Computed values

[LAK on r2SCAN geometries] InGaZnO4 quenched into the amorphous state at 3 K ps⁻¹, In atom (bonded to 5 O and 1 H; to 6 O without the defect; 2.17 Å from the defect) at an O vacancy holding one H (charge +1; as H on metal; the missing O was bonded to 1 In, 1 Ga and 1 Zn; nearest metals Ga at 1.9 Å, Zn at 1.9 Å, In at 2.2 Å, Ga at 3.5 Å and Ga at 3.5 Å) (remark: such values missed their lab check, which had only other elements; a learned potential made the glass): quadrupole coupling C_Q of ¹¹⁵In = 169 MHz
[DFT-r2SCAN] amorphous In-Ga oxide (In:Ga = 3:1), In atom (bonded to 6 O; 3.59 Å from the defect) at an O vacancy (charge +2; the missing O was bonded to 3 In; nearest metals In at 2.5 Å, In at 2.6 Å, In at 2.9 Å, Ga at 3.1 Å and In at 3.2 Å) (remark: such values missed their lab check, which had only other elements; a learned potential made the glass; includes a lasting rearrangement of the glass): quadrupole coupling C_Q of ¹¹⁵In = -138 MHz, field-gradient asymmetry η = 0.27
[LAK on r2SCAN geometries] glassy In2O3, In atom (bonded to 5 O and 1 H; to 6 O without the defect; 2.44 Å from the defect) at interstitial H (charge -1; as H on metal; nearest metals In at 2.0 Å, In at 2.1 Å, In at 2.4 Å, In at 2.8 Å and In at 3.3 Å) (remark: such values missed their lab check, which had only other elements; a learned potential made the glass; usually not the lowest form at this charge): quadrupole coupling C_Q of ¹¹⁵In = 322 MHz
[LAK on r2SCAN geometries] indium zinc oxide (amorphous, 2 In per 1 Zn), In atom (bonded to 5 O; 3.95 Å from the defect) at interstitial H (charge +1; as a hydroxyl; nearest metals Zn at 2.5 Å, In at 2.6 Å, In at 2.7 Å, In at 3.1 Å and Zn at 3.1 Å) (remark: such values missed their lab check, which had only other elements; a learned potential made the glass; includes a lasting rearrangement of the glass): quadrupole coupling C_Q of ¹¹⁵In = 248 MHz
[HSE06 on r2SCAN geometries] amorphous In-Ga-Zn-O (In:Ga:Zn = 10:1:1), In atom (bonded to 5 O; 2.57 Å from the defect) at an O vacancy (charge +2; the missing O was bonded to 2 In and 1 Zn; nearest metals Zn at 1.7 Å, In at 2.5 Å, In at 2.6 Å, In at 3.4 Å and In at 3.5 Å) (remark: such values missed their lab check, which had only other elements; a learned potential made the glass): quadrupole coupling C_Q of ¹¹⁵In = 222 MHz
[HSE06 on r2SCAN geometries] indium gallium oxide (amorphous, 2 In per 1 Ga), In atom (bonded to 5 O at 2.04 to 2.18 Å), no defects, quench #7 (remark: such values missed their lab check, which had only other elements; a learned potential made the glass; the sign means little, as η is near 1): quadrupole coupling C_Q of ¹¹⁵In = 181 MHz
[HSE06 on r2SCAN geometries] amorphous In-Ga-Zn-O (In:Ga:Zn = 3:1:1), In atom (bonded to 6 O; 3.75 Å from the defect) at an O vacancy holding one H (charge +1; as H on metal; the missing O was bonded to 2 In and 2 Zn; nearest metals Zn at 1.9 Å, Zn at 1.9 Å, In at 2.1 Å, In at 2.5 Å and Zn at 3.7 Å) (remark: such values missed their lab check, which had only other elements; a learned potential made the glass; the sign means little, as η is near 1): quadrupole coupling C_Q of ¹¹⁵In = 109 MHz
[HSE06 on r2SCAN geometries] amorphous In-Ga-Zn-O (In:Ga:Zn = 2:1:3), In atom (bonded to 5 O; 2.70 Å from the defect) at interstitial H (charge -1; as a hydroxyl; nearest metals Zn at 2.1 Å, Zn at 2.3 Å, Zn at 2.4 Å, In at 2.5 Å and In at 2.7 Å) (remark: such values missed their lab check, which had only other elements; a learned potential made the glass; the structure isn't a minimum in HSE06; metals trap two of the electrons, and in HSE06 such forms are almost never as stable as charge +1; includes a lasting rearrangement of the glass): quadrupole coupling C_Q of ¹¹⁵In = 144 MHz
[DFT-r2SCAN] amorphous In-Ga-Zn-O (In:Ga:Zn = 3:2:1), In atom (bonded to 6 O at 2.11 to 2.45 Å), no defects, quench #7 (remark: such values missed their lab check, which had only other elements; a learned potential made the glass): quadrupole coupling C_Q of ¹¹⁵In = 94 MHz, field-gradient asymmetry η = 0.41
[DFT-r2SCAN] indium zinc oxide (amorphous, 5 In per 1 Zn), In atom (bonded to 6 O at 2.04 to 2.36 Å), no defects, quench #3 (remark: such values missed their lab check, which had only other elements; a learned potential made the glass): quadrupole coupling C_Q of ¹¹⁵In = -188 MHz, field-gradient asymmetry η = 0.89
[HSE06 on r2SCAN geometries] indium gallium oxide (amorphous, 1 In per 2 Ga), In atom (bonded to 6 O at 2.05 to 2.49 Å), no defects, quench #6 (remark: such values missed their lab check, which had only other elements; a learned potential made the glass): quadrupole coupling C_Q of ¹¹⁵In = -161 MHz
[DFT-r2SCAN] amorphous In-Ga-Zn-O (In:Ga:Zn = 2:3:1), In atom (bonded to 4 O; to 5 O without the defect; 3.43 Å from the defect) at interstitial H (charge +1; as a hydroxyl; nearest metals Ga at 2.4 Å, In at 2.5 Å, Ga at 2.5 Å, Ga at 2.8 Å and Ga at 3.0 Å) (remark: such values missed their lab check, which had only other elements; a learned potential made the glass; includes a lasting rearrangement of the glass; the sign means little, as η is near 1): quadrupole coupling C_Q of ¹¹⁵In = 153 MHz, field-gradient asymmetry η = 0.93